C6 N6 O3(11-2) slab (P2_1) by r2SCAN+rVV10 -> E_surf 0.16 J m-2
ordered HgSn0.5Si0.5As2(211) slab (I-4) by r²SCAN -> E_surf 0.50 J m-2